GaVC2 [R3m] by DFT (PBE) → a 3.315 angstrom, lattice constant c 15.68 angstrom, density ρ 4.830 g/cm3, average nearest-neighbor distance ⟨dNN⟩ 1.922 angstrom